First-principles data

Q: What does rev-vdW-DF2//r²SCAN+rVV10 give for the removal of one surface atom as SiI2(g) on Si(110), with one H on each top Si atom, after replacing 2.4 H per nm² by I (1.25 nm² cell) (remark: not checked against measurements; an upper bound)?
A: The energy cost of removal at the easiest site found, with any ligands abstracted from the surface is 5.10 eV.

Task: estimate the r²SCAN+rVV10 result for the removal of one surface atom as InF(g) on F-covered InP(110) at a coverage of 2.7 F atoms/nm², starting from the clean surface (1.47 nm² cell) (remark: not checked against measurements; a rebuilt layer, which a real surface needn't reach; an upper bound).
Answer: energy cost of removal at the easiest site found, with any ligands abstracted from the surface 2.85 eV

Task: estimate the r²SCAN+rVV10 result for the removal of one surface atom as GeF4(g) on GeO2(110) (rutile, initially clean) + 5.6 HF(ads) per nm² (1.07 nm² cell) (remark: not checked against measurements; an upper bound; sensitive to the slab's thickness).
Answer: energy cost of removal at the easiest site found, with any ligands abstracted from the surface 5.33 eV

Q: What does r²SCAN+rVV10 give for the removal of one surface atom as Ni(g) on initially bare NiSi(010), in the setting Pnma, whose b is the shortest axis, after adsorbing 3.5 S per nm² (1.13 nm² cell) (remark: not checked against measurements; a rebuilt layer, which a real surface needn't reach; an upper bound; the starting surface has a lower form)?
A: The energy cost of removal at the easiest site found, with any ligands abstracted from the surface is 6.15 eV.

Q: What does RPBE//r²SCAN+rVV10 give for the removal of one surface atom as Au(g) on clean Au(111) surface after uptake of 10.3 O atoms/nm² (0.87 nm² cell) (remark: not checked against measurements; a rebuilt layer, which a real surface needn't reach; an upper bound)?
A: The energy cost of removal at the easiest site found, with any ligands abstracted from the surface is 2.58 eV.

Task: estimate the RPBE//r²SCAN+rVV10 result for the removal of one surface atom as H2O(g) on HF-covered fluorinated anatase TiO2(001) (4.7 terminal F and 4.7 adsorbed HF per nm²) (1.28 nm² cell) (remark: not checked against measurements; a rebuilt layer, which a real surface needn't reach; an upper bound).
Answer: energy cost of removal at the easiest site found, with any ligands abstracted from the surface 0.63 eV

Task: estimate the RPBE//r²SCAN+rVV10 result for the removal of one surface atom as CoBr3(g) on initially bare Si-Co-Si-trilayer-terminated CoSi2(111) after adsorption of 3.6 Br per nm² (1.10 nm² cell) (remark: not checked against measurements; an upper bound).
Answer: energy cost of removal at the easiest site found, with any ligands abstracted from the surface 3.77 eV

Q: What does HSE06//r²SCAN+rVV10 give for the removal of one surface atom as H2O(g) on amorphous Si2N2O with 1.7 NH2, 3.4 OH and 3.4 NH per nm², after adsorbing 5.1 HF per nm² (1.18 nm² cell) (remark: not checked against measurements; a rebuilt layer, which a real surface needn't reach; an upper bound; one patch of a glass that a learned potential made; the starting surface has a lower form)?
A: The energy cost of removal at the easiest site found, with any ligands abstracted from the surface is 1.00 eV.